Calculated properties

CH2CHCH2-precovered Ir(111) (2.9 CH2CHCH2 per nm²) with adsorbed N2, surface cell area 1.03 nm² by RPBE//rev-vdW-DF2 (remark: the same calculation in rev-vdW-DF2 missed its lab check on clean surfaces) => energy of adsorption (negative = exothermic) 0.23 eV, change in adsorption energy relative to the clean surface (positive = weaker binding) 0.40 eV
chd adsorbed on Rh(111) precovered with 1.3 hfac per nm², 1.57 nm² cell, chd: 1,3-cyclohexadiene, hfac: hexafluoroacetylacetonate by optB88-vdW//rev-vdW-DF2 (remark: the same calculation in rev-vdW-DF2 missed its lab check on clean surfaces) => energy of adsorption (negative = exothermic) -2.61 eV
SiH2Cl2 adsorbed on Si-terminated C54-TiSi2(111) precovered with 15.4 F per nm², 1.36 nm² cell by optB88-vdW//rev-vdW-DF2 (remark: the same calculation in rev-vdW-DF2 missed its lab check on clean surfaces; the surface itself rearranges; the layer rearranges into a lower form than its reference; may include a further rebuilding of the surface) => energy of adsorption (negative = exothermic) -0.50 eV
SiCl3OH(ads) on Si-terminated t-WSi2(112) (O precoverage = 12.9 nm⁻²), surface cell area 1.24 nm² by optB88-vdW//rev-vdW-DF2 (remark: the same calculation in rev-vdW-DF2 missed its lab check on clean surfaces; the surface itself rearranges; it may split as it lands; may include a further rebuilding of the surface) => energy of adsorption (negative = exothermic) -1.26 eV
tricarbonyl(1,3-cyclohexadiene)ruthenium adsorbed on Mo(110), with half a layer of O in threefold hollows (2×1), adsorbed without dissociation, 0.89/nm² by rev-vdW-DF2 (remark: not checked against measurements; a bond of the surface opens) => adsorption energy, defined as E(adsorbate/surface) − E(surface) − E(free adsorbate) -1.93 eV
SiH3(NMe2) adsorbed on bare β-Si3N4(10-10), adsorbed without dissociation, 0.76/nm² by HSE06-D3//r2SCAN+rVV10 (remark: not checked against measurements; at best metastable, as a reacted form is lower in r2SCAN+rVV10) => adsorption energy, defined as E(adsorbate/surface) − E(surface) − E(free adsorbate) -2.83 eV
Cu(iPr-amd) adsorbed on Al/Cu-terminated θ-CuAl2(101), iPr-amd: N,N'-diisopropylacetamidinate by r2SCAN+rVV10//rev-vdW-DF2 (remark: the same calculation in rev-vdW-DF2 missed its lab check) => energy of adsorption (negative = exothermic) -5.14 eV, formation energy ΔE_f with respect to solid copper and gaseous CH4, NH3 and H2 5.75 eV
Zr(NEtMe)4 adsorbed on fluorinated rutile SnO2(110), with 4.7 terminal F and 4.7 bridging F per nm², adsorbed without dissociation, 0.58/nm² by r2SCAN+rVV10 (remark: not checked against measurements; a lower structure may have been missed; depends on the slab's thickness; at best metastable, as a reacted form is lower in r2SCAN+rVV10) => adsorption energy, defined as E(adsorbate/surface) − E(surface) − E(free adsorbate) -3.02 eV